Calculated properties

Calculations on neutral antisite S on the Cu sublattice in CuCrS₂ (copper chromium disulfide) (R3m) (28-atom simulation cell) with PBEsol yield a mean outward NN displacement Δr around the defect of 0.139 angstrom and a largest displacement of a host atom of 0.334 angstrom.

Calculations on a neutral Fe vacancy in La₂FeAlO₆ (R3̄) (40-atom simulation cell) with PBEsol yield a mean outward NN displacement Δr around the defect of 0.104 angstrom and a largest displacement of a host atom of 0.152 angstrom.

Calculations on a neutral C vacancy (next to 3 Al and 3 Zr) in Al₄Zr₂C₅ (R3̄m) (44-atom simulation cell) with PBEsol yield a mean outward NN displacement Δr around the defect of 0.100 angstrom and a largest displacement of a host atom of 0.141 angstrom.

With PBEsol, we obtain for a neutral F vacancy in sellaite (magnesium difluoride) (biaxially strained by -2.4% in the (001) plane, cell of 24 atoms) a mean outward NN displacement Δr around the defect of -0.008 angstrom and a largest displacement of a host atom of 0.033 angstrom.

Calculations on a neutral Co vacancy in CoNiSi4 (P4/mmm) (24-atom cell) with PBEsol yield a mean outward NN displacement Δr around the defect of -0.019 angstrom and a largest displacement of a host atom of 0.220 angstrom.

Calculations on neutral antisite Br on the Cl sublattice in Li₆O₂ClBr (P4/mmm) (40-atom simulation cell) with r2SCAN yield a mean outward NN displacement Δr around the defect of 0.027 angstrom and a largest displacement of a host atom of 0.029 angstrom.

Calculations on a neutral Pt vacancy in NiAs-type PtSn (P6₃/mmc) (32-atom simulation cell) with PBE yield a mean outward NN displacement Δr around the defect of -0.056 angstrom and a largest displacement of a host atom of 0.081 angstrom.

Calculations on a neutral N vacancy in Fe3N (P6322) (24-atom cell) with PBE yield a mean outward NN displacement Δr around the defect of -0.045 angstrom and a largest displacement of a host atom of 0.047 angstrom.

Calculations on a neutral Cu vacancy in SrCuP (P63/mmc) (24-atom cell) with PBEsol yield a mean outward NN displacement Δr around the defect of 0.053 angstrom and a largest displacement of a host atom of 0.086 angstrom.

Calculations on a neutral Zn vacancy (site 4 of 4) in Zn4S3Se (P3m1) (32-atom cell) with LDA yield a mean outward NN displacement Δr around the defect of -0.074 angstrom and a largest displacement of a host atom of 0.151 angstrom.

With PBEsol, we obtain for a neutral Li vacancy in LiCaSb (P4/nmm) ((001) biaxial strain ε = +1% (indexed on the ordered crystal's axes), 24 atoms per cell) a mean outward NN displacement Δr around the defect of -0.013 angstrom and a largest displacement of a host atom of 0.159 angstrom.

With r2SCAN+D3(BJ), we obtain for a neutral W vacancy in 2H-tungsten(IV) sulfide (24-atom simulation cell) a mean outward NN displacement Δr around the defect of 0.016 angstrom and a largest displacement of a host atom of 0.095 angstrom.

Calculations on a neutral Te vacancy in CdTe (cadmium(II) telluride) (32-atom simulation cell) with LDA yield a mean outward NN displacement Δr around the defect of -0.433 angstrom and a largest displacement of a host atom of 0.808 angstrom.

With PBEsol, we obtain for a neutral Pb vacancy (site 2 of 4) in ordered PbS₀.₅Se₀.₅ (P2/m) (24-atom simulation cell) a mean outward NN displacement Δr around the defect of 0.105 angstrom and a largest displacement of a host atom of 0.173 angstrom.

With PBEsol, we obtain for a neutral F vacancy (site 2 of 3) in Na4LiF5 (R-3m) (30-atom cell) a mean outward NN displacement Δr around the defect of 0.080 angstrom and a largest displacement of a host atom of 0.085 angstrom.

Calculations on neutral antisite Ga on the Al sublattice (site 2 of 2) in InGaAl₂O₆ (R3) (40-atom simulation cell) with PBEsol yield a mean outward NN displacement Δr around the defect of 0.057 angstrom and a largest displacement of a host atom of 0.076 angstrom.